Computed values

wurtzite GaN (P63mc, hexagonal), Sc incorporated on the Ga sublattice next to a missing N atom, ground-state configuration in each charge state
functional: DD-r2SCAN
remark: not checked against measurements
relaxation volume (charge 0): 2.4 Å³
slope of the formation energy with tensile biaxial strain in the (001) plane (charge 0): -94 meV/%
slope of the formation energy with tensile strain under uniaxial stress along [100] (charge 0, minimum over orientations): -62 meV/%
slope of the formation energy with tensile strain under uniaxial stress along [100] (charge 0, maximum over orientations): -15 meV/%

monoclinic HfO2 (P21/c), Al on Hf's site next to W on Hf's site, in its lowest form at each charge
functional: DD-r2SCAN
remark: not checked against measurements
relaxation volume (charge +1, Fermi level at the valence band top): -9.9 Å³
relaxation volume (charge +1, Fermi level at the conduction band bottom): -8.7 Å³
slope of the formation energy with tensile biaxial strain in the (001) plane (charge +1, Fermi level at the valence band top): 320 meV/%
slope of the formation energy with tensile strain under uniaxial stress along [100] (charge +1, Fermi level at the valence band top): 108 meV/%